DFT results

CH3C(CH2)NC adsorbed on Ni/Si-terminated NiSi(111) by rev-vdW-DF2 (remark: the surface itself rearranges) => d(C_ads–Ni_surf), shortest 1.88 angstrom, d(C_ads–Si_surf), shortest 1.89 angstrom, d(N_ads–Si_surf), shortest 1.86 angstrom, longest C-N bond length in the adsorbate 1.51 angstrom, maximum C–C bond distance in the adsorbate 1.54 angstrom
COS adsorbed on bare NiAl(110), coverage 1.08 per nm², intact by vdW-DF2 (remark: at best metastable, as a reacted form is lower in r2SCAN+rVV10) => length of the shortest adsorbate-to-surface C-Ni bond 1.93 angstrom
CH₃N(CH₂)CHC(CH₂)O on δ-Ni₂Si(100), Ni-terminated, in the b < a < c axis setting by rev-vdW-DF2 => d(C_ads–Ni_surf), shortest 2.00 angstrom, d(O_ads–Si_surf), shortest 1.76 angstrom, C–C bond distance in the adsorbate 1.42 angstrom, intramolecular C–O bond length of the adsorbed species 1.39 angstrom, longest C-N bond length in the adsorbate 1.46 angstrom
CH₃CHCHC* on Ni(111) by rev-vdW-DF2 => d(C_ads–Ni_surf), shortest 1.84 angstrom, maximum C–C bond distance in the adsorbate 1.51 angstrom, longest C-H bond length in the adsorbate 1.11 angstrom